crystal, space group, system, functional, "distance from the Ta atom to its nearest neighbour, B (charge +2) [Å]", displacement of the Ta atom from the lattice site (charge +2) [Å], "distance from the Ta atom to its nearest neighbour, B (charge +1) [Å]", displacement of the Ta atom from the lattice site (charge +1) [Å], "distance from the Ta atom to its nearest neighbour, B (charge 0) [Å]", displacement of the Ta atom from the lattice site (charge 0) [Å]
cubic boron arsenide, F-43m, Ta-on-B substitution (Ta_B), DD-RSH-CAM, 2.17, 1.97, 2.16, 2.01, 2.12, 2.04